Calculated properties

KLi3PbO4 (space group P-1), (100) surface; r2SCAN; surface energy σ 0.6 J m⁻²
(101̄0)-oriented Ti₃ZnN₂ surface (space group P6₃/mmc, #194); r2SCAN; surface energy σ 1.7 J m⁻²
(0001)-oriented Zn₃Pd₅Sr₄ surface (space group P6̄m2, #187); r2SCAN; surface energy σ 0.8 J m⁻²
(011̄8)-oriented ZnHgSeS surface (space group R3m, #160); r2SCAN; surface energy σ 0.3 J m⁻²